First-principles data

(11-20)-oriented Hf2TiSiC4 surface [P3m1, No. 156], 6.8 Å film by HISS (remark: doubtful: it includes the strain energy of another functional's geometry) => surface energy per unit area 1.74 J/m^2
(100)-oriented Sc5Sb4Se surface [Immm, No. 71], 8.1 Å film by r²SCAN+SOC (remark: doubtful: it includes the strain energy of another functional's geometry) => surface energy per unit area 1.06 J/m^2
Sc4RhInGa2 [R-3m], (11-20) surface, 9.5 Å film by DFT-r2SCAN => surface energy per unit area 1.12 J/m^2
YScSe2 [R3m], (11-20) surface, 5.7 Å film by PET-OMat-S (machine-learned potential) => surface energy per unit area 0.84 J/m^2
(100)-oriented Ag2Zn8Ga surface [C2/m, No. 12], 13.4 Å film by HSE12 (remark: doubtful: it includes the strain energy of another functional's geometry) => surface energy per unit area 0.96 J/m^2
(001)-oriented AuZn5 surface [P21/m, No. 11], 11.3 Å film by optB88-vdW (remark: doubtful: it includes the strain energy of another functional's geometry) => surface energy per unit area 1.36 J/m^2
IrNiSi [F-43m], (110) surface, 7.7 Å film by r²SCAN+rVV10 => surface energy per unit area 2.53 J/m^2
(010)-oriented RuSbAs surface [P21/c, No. 14], 6.4 Å film by DFT (LDA) (remark: doubtful: it includes the strain energy of another functional's geometry) => surface energy per unit area 1.44 J/m^2
(001)-oriented ZrCo4P2 surface [P42/mnm, No. 136], 5.2 Å film by DFT-HSE06 (remark: doubtful: it includes the strain energy of another functional's geometry) => surface energy per unit area 2.10 J/m^2
(110)-oriented Fe3CoPt4 surface [P4/mmm, No. 123], 9.5 Å film by DFT-PBEsol => surface energy per unit area 2.55 J/m^2
(010)-oriented MgBe2S3 surface [Cc, No. 9], 16.4 Å film by LAK (remark: doubtful: it includes the strain energy of another functional's geometry) => surface energy per unit area 0.67 J/m^2
Pt3Zn2 [R-3m], (10-11) surface, 7.3 Å film by BEEF-vdW (remark: doubtful: it includes the strain energy of another functional's geometry) => surface energy per unit area 1.51 J/m^2
Ca3InGa [Cmcm], (001) surface, 5.3 Å film by DFT-PBEsol => surface energy per unit area 0.66 J/m^2
(101)-oriented Sr2CaAu2 surface [P4/mbm, No. 127], 11.8 Å film by MACE-MPA-0 (machine-learned potential) => surface energy per unit area 0.54 J/m^2
(101)-oriented MnFe2Ni3 surface [P4/nmm, No. 129], 9.9 Å film by DFT-PBEsol => surface energy per unit area 2.88 J/m^2
(100)-oriented TiPtAuCu surface [I-4m2, No. 119], 9.7 Å film by DFT-HSE06 (remark: doubtful: it includes the strain energy of another functional's geometry) => surface energy per unit area 1.91 J/m^2
(10-10)-oriented Sc3Rh2PdGa3 surface [P-62m, No. 189], 12.4 Å film by vdW-DF2 (remark: doubtful: it includes the strain energy of another functional's geometry) => surface energy per unit area 1.25 J/m^2
(110)-oriented NiCuZnAl surface [F-43m, No. 216], 6.1 Å film by DFT-r2SCAN => surface energy per unit area 1.54 J/m^2
(10-10)-oriented Sr2MgS3 surface [P-3m1, No. 164], 3.5 Å film by DFT (LDA) (remark: doubtful: it includes the strain energy of another functional's geometry) => surface energy per unit area 1.13 J/m^2
(110)-oriented Pb5SnS6 surface [P2/m, No. 10], 3.6 Å film by DFT-r2SCAN => surface energy per unit area 0.49 J/m^2
(110)-oriented CaSiN2 surface [I-42d, No. 122], 7.4 Å film by DFT-r2SCAN => surface energy per unit area 1.58 J/m^2
(110)-oriented ordered Mg0.5Hg0.5S surface [Pmc21, No. 26], 10.6 Å film by PBEsol+D3(BJ) (remark: doubtful: it includes the strain energy of another functional's geometry) => surface energy per unit area 0.59 J/m^2
(110)-oriented ordered InTe0.5S0.5 surface [Pmn21, No. 31], 15.6 Å film by DFT-r2SCAN => surface energy per unit area 0.29 J/m^2
(001)-oriented CaRhBi surface [Pnma, No. 62], 15.9 Å film by DFT-HSE06 (remark: doubtful: it includes the strain energy of another functional's geometry) => surface energy per unit area 0.97 J/m^2
(100)-oriented MgZn5O6 surface [C2/m, No. 12], 19.1 Å film by MACE-MPA-0 (machine-learned potential) => surface energy per unit area 0.64 J/m^2
(0001)-oriented MoRu2 surface [P63/mmc, No. 194], 13.0 Å film by MACE-MPA-0 (machine-learned potential) => surface energy per unit area 2.09 J/m^2
(110)-oriented Al2NP surface [Pmc21, No. 26], 9.0 Å film by DFT (LDA) (remark: doubtful: it includes the strain energy of another functional's geometry) => surface energy per unit area 1.03 J/m^2
PtNiZn3 [C2/c], (001) surface, 8.6 Å film by DFT-HSE06 (remark: doubtful: it includes the strain energy of another functional's geometry) => surface energy per unit area 1.27 J/m^2
(100)-oriented YB2C surface [Pbam, No. 55], 10.0 Å film by r²SCAN+D3(BJ) => surface energy per unit area 2.75 J/m^2
CuNiO2 [C2/m], (100) surface, 9.7 Å film by DFT-PBEsol => surface energy per unit area 0.79 J/m^2
(100)-oriented Nb3N surface [Pnma, No. 62], 8.2 Å film by DFT-r2SCAN => surface energy per unit area 2.41 J/m^2
Pt2Cu [Cmcm], (010) surface, 11.5 Å film by SevenNet-l3i5 (machine-learned potential) => surface energy per unit area 1.52 J/m^2